Simulation summary

Within PET-MAD-S 1.6 (machine-learned potential), MgCdZn2O4 (space group Amm2) is found to have a volume of 13.4 Å3/atom.